Computed values

compound	space group	measured	functional	result
monoclinic CsAlCr2O8	C2/m	-	r²SCAN	electron mass (along b) 3.8 m_e; electron mass (normal to the bc plane) 4.0 m_e; electron mass (along c) 12 m_e
triclinic Ba2UOsO8	P-1	-	r²SCAN	electron mass (at 3° from [011]) 3.8 m_e; electron mass (at 8° from [01−1]) 5.8 m_e; electron mass (at 8° from the normal to the bc plane) 12 m_e
monoclinic C11H11ClNO5Re	Pc	-	r²SCAN+rVV10	electron mass (at 5° from c) 1.7 m_e; electron mass (along b) 3.2 m_e; electron mass (at 5° from the normal to the bc plane) 11 m_e
Ge	P42/mnm	Ge (Fd-3m): electron mass = 0.082 m_e (light electrons (smaller of two masses)), electron mass = 1.64 m_e (heavy electrons (larger of two masses))	r²SCAN	electron mass (in the ab plane) 0.19 m_e; electron mass (along c) 0.22 m_e
tetragonal C8H24N2O4S	P42/nmc	-	r²SCAN+rVV10	electron mass (in the ab plane) 0.95 m_e; electron mass (along c) 1.1 m_e
TlSc(SeO4)2	C2/m	-	r²SCAN	electron mass (along b) 0.68 m_e; electron mass (at 8° from a) 1.0 m_e; electron mass (at 8° from the normal to the ab plane) 3.5 m_e
trigonal CaMg5As4	P-3m1	-	r²SCAN	electron mass (in the ab plane) 0.30 m_e; electron mass (along c) 2.0 m_e
monoclinic Al2Se2ICl	Cm	-	r²SCAN+rVV10	electron mass (along b) 0.17 m_e; electron mass (along c) 0.98 m_e
monoclinic Sr2(CN2)ICl	Cm	-	r²SCAN	electron mass (along b) 0.41 m_e; electron mass (at 17° from the normal to the ab plane) 0.45 m_e; electron mass (at 17° from a) 0.64 m_e
AlPoCl	Pnnm	-	r²SCAN+rVV10	electron mass (along c) 0.15 m_e; electron mass (along a) 0.46 m_e; electron mass (along b) 0.68 m_e
monoclinic Gd2Ti4O11	C2/c	-	r²SCAN	electron mass (at 4° from c) 6.7 m_e; electron mass (along b) 7.5 m_e; electron mass (at 4° from the normal to the bc plane) 24 m_e
K4CePu3O12	P-1	-	r²SCAN	electron mass (along [1−10]) 10 m_e; electron mass (along [110]) 23 m_e
tetragonal Rb3MgH5	I4/mcm	-	r²SCAN	electron mass (in the ab plane) 1.0 m_e; electron mass (along c) 0.57 m_e
triclinic C4H10N16O8	P-1	-	r²SCAN+rVV10	electron mass (at 8° from a) 3.3 m_e; electron mass (at 8° from the normal to the ab plane) 9.6 m_e; electron mass (at 17° from the normal to the ac plane) 41 m_e
orthorhombic LiPaO3	Pnma	-	r²SCAN	electron mass (along b) 8.2 m_e; electron mass (along c) 8.6 m_e; electron mass (along a) 14 m_e
CrTi(PO4)2	P1	-	r²SCAN+U	electron mass (along a) 42 m_e